Simulation summary

Q: What does PBE0@PBE give for monoclinic Cd4P6ICl (#5) (biaxial ε∥ = +1.6%, (010) plane)?
A: The calculated band gap is 2.50 eV.

Task: estimate the PBE result for SnSiO4 (C2) (remark: doubtful: it includes the strain energy of another functional's geometry).
Answer: formation energy -1.99 eV/atom

Q: What does r2SCAN give for monoclinic Sc5AlN6 (#12)?
A: The mean distance from the Al site to its 6 nearest neighbours is 2.159 Å.

Task: estimate the rev-vdW-DF2 result for ScGe2SbTe5 (P3m1) (-0.5% biaxial strain in the (0001) plane).
Answer: strain normal to the (0001) plane 0.369 %

Q: What does LDA give for In2Ga2Se3Te (P3m1) (remark: doubtful: it includes the strain energy of another functional's geometry)?
A: The formation energy is -0.43 eV/atom.

Task: estimate the PBE result for orthorhombic LiScCr2O4 (#47).
Answer: density 4.294 g/cm³, mean distance to the nearest neighbour 2.021 Å, lattice constant a 3.793 Å, lattice constant b 5.904 Å, lattice constant c 7.594 Å and mean distance from the Cr site to its 4 nearest neighbours 1.900 Å

Task: estimate the PBE+D4 result for InBNAs (P-6m2).
Answer: lowest optical phonon at the zone centre (negative if imaginary) -99.61 cm⁻¹

Task: estimate the MACE-MPA-0 (machine-learned potential) result for CaZn3O4 (Amm2) (remark: without LO-TO splitting).
Answer: highest zone-center phonon 504 cm-1

Task: estimate the LDA result for TiVO4 (I-4m2) (at 8 GPa).
Answer: magnetic moment 0.14 μB/atom

Task: estimate the PET-MAD-S 1.6 (machine-learned potential) result for Al5P2As2Sb (Imm2).
Answer: bulk modulus 68 GPa

Task: estimate the PBEsol result for monoclinic Li7Mn4CoO12 (#5) (remark: not the ground state).
Answer: largest spin moment on one atom 3.055 μB

Q: What does PBE+D3(BJ) give for monoclinic WMoC2O2 (#8)?
A: The formation energy is -0.22 eV/atom.